{"compound": "monoclinic ZrO₂", "space_group": "P2₁/c, #14", "system": "Sc substituting for Zr adjacent to Cl substituting for O, charge -1, spin 1/2, on the O site with 3 Zr at a mean 2.09 Å, about C1 symmetry, nucleus: Cl with 1 Sc at 2.40 Å, 2 Zr at 2.44 to 2.56 Å and 3 O at 2.69 to 2.74 Å, part of the defect, 2.44 Å from the atom with the most spin", "method": "PBEsol on HSE06 geometries", "quadrupole coupling eQVzz/h of ³⁵Cl [MHz]": 9.75, "net spin on the atom (in its Voronoi cell) [electrons]": 0.012}
{"compound": "4H-SiC", "space_group": "P63mc", "system": "C on Si's site next to Cl on C's site, 4H polytype, charge 0, spin 1/2, on the hexagonal site of C and the quasi-cubic site of Si, about Cs symmetry, nucleus: Cl with 3 Si at 2.18 to 2.51 Å, part of the defect, 2.51 Å from the atom with the most spin", "method": "PBEsol on HSE06 geometries", "quadrupole coupling eQVzz/h of ³⁵Cl [MHz]": 25.1, "net spin on the atom (in its Voronoi cell) [electrons]": 0.019}